Computed values

Ba2GaAl4Si3 [P-4m2, no. 115], neutral Al vacancy defect (site 3 of 3), calculated in a cell of 40 atoms / r2SCAN+SOC / DOS near EF (about ±0.4 eV) 0.278 states/eV per atom
RhCu2Al3 [P4/mmm, no. 123], Pb replacing Al (next to 6 Al, 4 Cu and 4 Rh), 1/12 substitution / optB86b-vdW / DOS near EF (about ±0.4 eV) 0.352 states/eV per atom
HfPd9Bi2 [P4/mmm, no. 123] / GGA-PBEsol / DOS near EF (about ±0.4 eV) 0.470 states/eV per atom
Zr4C3O [Cmmm, no. 65], F replacing O, 1/4 substitution / r2SCAN+rVV10 / DOS near EF (about ±0.4 eV) 0.244 states/eV per atom
PdNiGe [P4/nmm, no. 129], neutral interstitial He atom, calculated in a cell of 24 atoms / HSE03 / DOS near EF (about ±0.4 eV) 0.173 states/eV per atom
La2Ag3Cu2 [C2/m, no. 12], neutral interstitial N atom, calculated in a cell of 28 atoms / N12 / DOS near EF (about ±0.4 eV) 0.616 states/eV per atom
ScPtGa [P-6m2, no. 187] / r2SCAN+rVV10 / DOS near EF (about ±0.4 eV) 0.536 states/eV per atom
TiPt3Te8 [P-3m1, no. 164], neutral Ti-on-Pt antisite (site 1 of 2), calculated in a cell of 36 atoms / rVV10 / DOS near EF (about ±0.4 eV) 0.611 states/eV per atom